{"compound": "cyclo[CH(O)CH2CH2CHCHCH](ads) + O(ads) → cyclo[CCH(O)CH2CH2CHCH](ads) + OH(ads) on Ru(10-11)", "method": "RPBE//rev-vdW-DF2", "activation energy E_a (reference: reactants adsorbed separately) [eV]": 1.32}